Crystal & Space group & Case & Theory & Remark & Result \\
\hline
Sn3Si2CGe4 & Imm2 & - & r²SCAN & doubtful & density of electronic states g(E) within roughly 0.2 eV on either side of the Fermi level 0.048 states/eV per atom \\
lutetium cobalt manganese silicide LuCoMnSi2 & I-4m2 & Y_{Lu}, 1/5 substitution & PET-OMat-S (machine-learned potential) & - & substitution energy -0.07 eV \\